Simulation summary

We ran PBEsol+DMFT on CdV₂Cl₆ (space group #12) (remark: not the ground state) and found that its largest lasting moment of a d shell in the paramagnet is 2.972 μB and its largest instantaneous moment of a d shell is 3.048 μB.
We ran PBEsol+DMFT on the (100) surface plane of AlCo₃Ti₂ (space group #65) (6.2 Å thin film) and found that its largest lasting moment of a d shell in the paramagnet is 0.340 μB, its largest instantaneous moment of a d shell is 1.628 μB and its mass enhancement of the quasiparticles is 1.407.
When Ga at the Al position (next to 4 Al and 12 Fe) in Al₃Fe₈Sc (space group #156) (1 out of 9) is calculated with PBEsol+DMFT, the largest lasting moment of a d shell in the paramagnet is 1.285 μB and the largest instantaneous moment of a d shell is 2.131 μB.
When In at the Mo position (site 3 of 3) in CrMo₇N₈ (space group #156) (1 out of 14) is calculated with PBEsol+DMFT, the largest lasting moment of a d shell in the paramagnet is 0.806 μB and the largest instantaneous moment of a d shell is 2.037 μB.
We ran PBEsol+DMFT on Al₂CuPt₂FeTi₂ (space group #115) and found that its largest lasting moment of a d shell in the paramagnet is 1.463 μB and its largest instantaneous moment of a d shell is 2.068 μB.
When Zr at the Hf position in HfCrAs₂ (space group #164) (1 out of 8) is calculated with PBEsol+DMFT, the largest lasting moment of a d shell in the paramagnet is 3.281 μB and the largest instantaneous moment of a d shell is 3.534 μB.
When MoCuO₄-III is calculated with PBEsol+DMFT (remark: not the ground state), the largest lasting moment of a d shell in the paramagnet is 0.901 μB and the largest instantaneous moment of a d shell is 0.971 μB.
We ran PBEsol+DMFT on the (110) surface plane of Al₂CoFe (space group #225) (8.0 Å thin film) and found that its largest lasting moment of a d shell in the paramagnet is 1.550 μB, its largest instantaneous moment of a d shell is 2.110 μB and its mass enhancement of the quasiparticles is 2.450.